Computed values

Task: estimate the RPA@PBEsol//r2SCAN+rVV10 result for aniline adsorbed on amorphous SiO2 with 4.1 OH per nm² (non-dissociative adsorption, θ = 0.69 nm⁻²) (remark: the same calculation in CCSD(T)-corrected RPA+rSE missed its lab check; one small patch, and a learned potential made the glass; the surface is metastable, as it has a lower form).
Answer: E_slab+ads − E_slab − E_ads,free -0.85 eV

Task: estimate the RPA@PBEsol//r2SCAN+rVV10 result for RuO₄ on Si(100)-(2×1) with each dimer atom capped by a single Cl (non-dissociative adsorption, θ = 0.85 nm⁻²) (remark: not checked against measurements; at best metastable, as a reacted form is lower in r2SCAN+rVV10; a bond of the surface opens).
Answer: E_slab+ads − E_slab − E_ads,free -1.95 eV

Task: estimate the rev-vdW-DF2//r2SCAN+rVV10 result for tricarbonyl(2,3-dimethylbutadiene)ruthenium adsorbed on amorphous Al2O3 with 7.2 OH per nm² (non-dissociative adsorption, θ = 0.90 nm⁻²) (remark: not checked against measurements; one small patch, and a learned potential made the glass; the surface is metastable, as it has a lower form).
Answer: E_slab+ads − E_slab − E_ads,free -0.85 eV

Q: What does RPBE-D3//r2SCAN+rVV10 give for SiH2(NEt2)2 adsorbed on hydroxylated monoclinic HfO2(-111), with 2.3 terminal OH, 2.3 bridging OH and 2.3 H2O per nm² (non-dissociative adsorption, θ = 0.57 nm⁻²) (remark: not checked against measurements)?
A: The E_slab+ads − E_slab − E_ads,free is -0.95 eV.

Q: What does r2SCAN+rVV10 give for TiCl₄ on anatase TiO₂(101) with a fluorinated surface of 5.2 terminal F and 5.2 bridging F per nm² (non-dissociative adsorption, θ = 0.86 nm⁻²) (remark: not checked against measurements)?
A: The E_slab+ads − E_slab − E_ads,free is -0.39 eV.

Q: What does r2SCAN+rVV10 give for PhSH adsorbed on bare Ru(0001) (non-dissociative adsorption, θ = 0.99 nm⁻²) (remark: this method missed its lab check; at best metastable, as a reacted form is lower in r2SCAN+rVV10)?
A: The E_slab+ads − E_slab − E_ads,free is -3.64 eV.